Computed values

Formula; Space group; Theory; Result
Al7Ag2Y3; R-3m; r²SCAN; "Drude plasma energy 3.6 eV; r.m.s. band velocity at the Fermi level 0.53 ×10⁶ m/s; total DOS at the Fermi level (both spins) 0.35 per eV per atom; EPC constant λ 0.24; electron–phonon transport coupling constant λtr 0.26; phonon energy at 50% of the integrated transport EPC strength λtr 19 meV"
PbNi2Ho2; Cmmm; r²SCAN; "Drude plasma energy 4.7 eV; r.m.s. band velocity at the Fermi level 0.55 ×10⁶ m/s; total DOS at the Fermi level (both spins) 0.57 per eV per atom; EPC constant λ 0.40; electron–phonon transport coupling constant λtr 0.46; phonon energy at 50% of the integrated transport EPC strength λtr 10 meV"
Zn11Sr; I41/amd; r²SCAN; "ωp (E ∥ a) 4.4 eV; plasma energy along the c axis 3.9 eV"
In3AuIr2Y3; P-62m; PBEsol + SOC; "ωp (E ∥ a) 2.6 eV; plasma energy along the c axis 4.6 eV"
GaCuPt6; Fm-3m; PBEsol + SOC; "Drude plasma energy 4.1 eV; r.m.s. band velocity at the Fermi level 0.29 ×10⁶ m/s; ħω_ln 11 meV; coupling-weighted RMS phonon energy 13 meV; EPC constant λ × second moment of the phonon energy ⟨ω²⟩ 100 meV²; phonon energy at which the cumulative electron-phonon coupling λ(ω) reaches half its total 12 meV"
VNb2Se4; C2/m; GGA-PBEsol; "ħω_p for each spin channel 1.1 eV; N(EF) per spin 0.32 per eV per atom; λep in each spin channel 0.55; transport EPC parameter in each spin channel 0.59"
L10 GaTi; -; r²SCAN; "Drude plasma energy 5.1 eV; r.m.s. band velocity at the Fermi level 0.50 ×10⁶ m/s; ħω_ln 21 meV; coupling-weighted RMS phonon energy 24 meV; EPC constant λ × second moment of the phonon energy ⟨ω²⟩ 200 meV²; phonon energy at which the cumulative electron-phonon coupling λ(ω) reaches half its total 22 meV"
RuZr6Sb2; P-62m; r²SCAN; "ωp (E ∥ a) 2.0 eV; plasma energy along the c axis 4.3 eV"
ω-zirconium; P6/mmm; r²SCAN; "ωp (E ∥ a) 4.0 eV; plasma energy along the c axis 4.0 eV"
Al2GaV; I4/mmm; r²SCAN; "Drude plasma energy 1.6 eV; r.m.s. band velocity at the Fermi level 0.35 ×10⁶ m/s; ħω_ln 28 meV; coupling-weighted RMS phonon energy 33 meV; EPC constant λ × second moment of the phonon energy ⟨ω²⟩ 43 meV²; phonon energy at which the cumulative electron-phonon coupling λ(ω) reaches half its total 34 meV"
Sn3Ge; P-4m2; PBEsol + SOC; "ωp (E ∥ a) 1.5 eV; plasma energy along the c axis 1.4 eV"
NaTl-type InNa; -; r²SCAN; "Drude plasma energy 2.9 eV; r.m.s. band velocity at the Fermi level 0.71 ×10⁶ m/s; ħω_ln 8.6 meV; coupling-weighted RMS phonon energy 11 meV; EPC constant λ × second moment of the phonon energy ⟨ω²⟩ 27 meV²; phonon energy at which the cumulative electron-phonon coupling λ(ω) reaches half its total 9.8 meV"
NiYGe2; Cmcm; r²SCAN; "ωp (E ∥ a) 5.1 eV; b-axis plasma energy 3.6 eV; plasma energy along the c axis 5.0 eV"
GaHf2; I4/mcm; PBEsol + SOC; "Drude plasma energy 4.1 eV; r.m.s. band velocity at the Fermi level 0.38 ×10⁶ m/s; ħω_ln 12 meV; coupling-weighted RMS phonon energy 14 meV; EPC constant λ × second moment of the phonon energy ⟨ω²⟩ 99 meV²; phonon energy at which the cumulative electron-phonon coupling λ(ω) reaches half its total 11 meV"
Zn3PdY3Si2; P-62m; r²SCAN; "Drude plasma energy 2.9 eV; r.m.s. band velocity at the Fermi level 0.35 ×10⁶ m/s; total DOS at the Fermi level (both spins) 0.48 per eV per atom; EPC constant λ 0.43; electron–phonon transport coupling constant λtr 0.50; phonon energy at 50% of the integrated transport EPC strength λtr 15 meV"
Zn5Dy; P6/mmm; r²SCAN; "Drude plasma energy 5.3 eV; r.m.s. band velocity at the Fermi level 0.79 ×10⁶ m/s; total DOS at the Fermi level (both spins) 0.29 per eV per atom; EPC constant λ 0.43; electron–phonon transport coupling constant λtr 0.43; phonon energy at 50% of the integrated transport EPC strength λtr 11 meV"
palladium triphosphide (PdP3); Im-3; r²SCAN; "Drude plasma energy 2.5 eV; r.m.s. band velocity at the Fermi level 0.28 ×10⁶ m/s; total DOS at the Fermi level (both spins) 0.54 per eV per atom; EPC constant λ 0.65; electron–phonon transport coupling constant λtr 0.65; phonon energy at 50% of the integrated transport EPC strength λtr 32 meV"
PdCo; Cmcm; GGA-PBEsol; "majority-spin plasma energy 4.9 eV; majority-spin density of states at the Fermi level 0.13 per eV per atom; electron-phonon coupling strength in the majority-spin channel 0.084; electron–phonon transport coupling constant λtr for majority-spin carriers 0.082; minority-spin plasma energy 2.8 eV; minority-spin density of states at the Fermi level 1.10 per eV per atom"
Zr4YN4; I4/m; r²SCAN; "ωp (E ∥ a) 3.7 eV; plasma energy along the c axis 4.8 eV"
WSi; P4/nmm; r²SCAN; "ωp (E ∥ a) 3.4 eV; plasma energy along the c axis 3.4 eV"
TmPt2Sn; P63/mmc; r²SCAN; "Drude plasma energy 4.9 eV; r.m.s. band velocity at the Fermi level 0.66 ×10⁶ m/s; ħω_ln 11 meV; coupling-weighted RMS phonon energy 13 meV; EPC constant λ × second moment of the phonon energy ⟨ω²⟩ 52 meV²; phonon energy at which the cumulative electron-phonon coupling λ(ω) reaches half its total 12 meV"
hafnium (Hf); P63/mmc; r²SCAN; "Drude plasma energy 4.4 eV; r.m.s. band velocity at the Fermi level 0.41 ×10⁶ m/s; ħω_ln 10 meV; coupling-weighted RMS phonon energy 11 meV; EPC constant λ × second moment of the phonon energy ⟨ω²⟩ 100 meV²; phonon energy at which the cumulative electron-phonon coupling λ(ω) reaches half its total 12 meV"
Pt2Si; I4/mmm; r²SCAN; "Drude plasma energy 7.4 eV; r.m.s. band velocity at the Fermi level 1.17 ×10⁶ m/s; ħω_ln 12 meV; coupling-weighted RMS phonon energy 21 meV; EPC constant λ × second moment of the phonon energy ⟨ω²⟩ 110 meV²; phonon energy at which the cumulative electron-phonon coupling λ(ω) reaches half its total 9.6 meV"
Al4NiYGe2; R-3m; r²SCAN; "ωp (E ∥ a) 3.8 eV; plasma energy along the c axis 2.7 eV"
Mo3Ta; Immm; r²SCAN; "Drude plasma energy 7.2 eV; r.m.s. band velocity at the Fermi level 0.86 ×10⁶ m/s; ħω_ln 22 meV; coupling-weighted RMS phonon energy 24 meV; EPC constant λ × second moment of the phonon energy ⟨ω²⟩ 130 meV²; phonon energy at which the cumulative electron-phonon coupling λ(ω) reaches half its total 24 meV"
Sn5Y2; Pmmn; r²SCAN; "ωp (E ∥ a) 5.6 eV; b-axis plasma energy 5.0 eV; plasma energy along the c axis 2.5 eV"
CuNiSb2; P-3m1; r²SCAN; "Drude plasma energy 6.2 eV; r.m.s. band velocity at the Fermi level 0.88 ×10⁶ m/s; ħω_ln 13 meV; coupling-weighted RMS phonon energy 15 meV; EPC constant λ × second moment of the phonon energy ⟨ω²⟩ 69 meV²; phonon energy at which the cumulative electron-phonon coupling λ(ω) reaches half its total 14 meV"
In3Au2RhMg3; P-62m; r²SCAN; "Drude plasma energy 5.1 eV; r.m.s. band velocity at the Fermi level 0.85 ×10⁶ m/s; ħω_ln 9.1 meV; coupling-weighted RMS phonon energy 14 meV; EPC constant λ × second moment of the phonon energy ⟨ω²⟩ 61 meV²; phonon energy at which the cumulative electron-phonon coupling λ(ω) reaches half its total 8.4 meV"
Ta3HfC4; Pm-3m; PBEsol + SOC; "Drude plasma energy 7.2 eV; r.m.s. band velocity at the Fermi level 0.88 ×10⁶ m/s; ħω_ln 24 meV; coupling-weighted RMS phonon energy 42 meV; EPC constant λ × second moment of the phonon energy ⟨ω²⟩ 1200 meV²; phonon energy at which the cumulative electron-phonon coupling λ(ω) reaches half its total 18 meV"
V2H; I41/amd; r²SCAN; "Drude plasma energy 5.2 eV; r.m.s. band velocity at the Fermi level 0.37 ×10⁶ m/s; total DOS at the Fermi level (both spins) 0.70 per eV per atom; EPC constant λ 0.67; electron–phonon transport coupling constant λtr 0.67; phonon energy at 50% of the integrated transport EPC strength λtr 28 meV"
Cu2TiP; I41/amd; r²SCAN; "Drude plasma energy 3.1 eV; r.m.s. band velocity at the Fermi level 0.30 ×10⁶ m/s; total DOS at the Fermi level (both spins) 0.53 per eV per atom; EPC constant λ 0.46; electron–phonon transport coupling constant λtr 0.39; phonon energy at 50% of the integrated transport EPC strength λtr 24 meV"
Nb5S4; I4/m; r²SCAN; "Drude plasma energy 3.1 eV; r.m.s. band velocity at the Fermi level 0.36 ×10⁶ m/s; total DOS at the Fermi level (both spins) 0.49 per eV per atom; EPC constant λ 0.77; electron–phonon transport coupling constant λtr 0.94; phonon energy at 50% of the integrated transport EPC strength λtr 18 meV"